luzonite AlGa3As4 (P-43m, cubic), Li(Ga), ordered alloy by r2SCAN with HSE06 band edges -> most positive stable charge state 0.00 e, lowest stable charge state -2 e